When Hf2N6Nb3Zr (P3m1) ((0001) biaxial strain, ε = +2%) is calculated with MACE-MPA-0 (machine-learned potential), the atomic volume is 12 Å^3/atom. We ran r2SCAN+SOC on YB3O6 (Ibam) and found that its atomic volume is 10 Å^3/atom. We ran PET-MAD-S 1.6 (machine-learned potential) on NbTi7 (Im-3m) (remark: without LO-TO splitting) and found that its ω_max(Γ) is 229 cm⁻¹. When P2Se5 (diphosphorus pentaselenide) (Fdd2) ((100) biaxial strain, ε = +1.2%) is calculated with optB88-vdW, the computed band gap is 0.3 eV.